First-principles data

antifluorite Mg2Ge (Fm-3m) | hybrid DFT (HSE06) | ε_inf: 13.51 | lowest zone-center optical phonon frequency: 218 cm-1 | ω_max(Γ) with LO–TO splitting: 270 cm-1 [experiment: electronic permittivity 13.9]
anatase-type ZrO2 (I41/amd) | hybrid DFT (HSE06) | ε_inf: 3.85 | lowest zone-center optical phonon frequency: 140 cm-1 | ω_max(Γ) with LO–TO splitting: 798 cm-1 [experiment: ZrO2 (phase not stated): electronic permittivity 4.8 (refractive index squared)]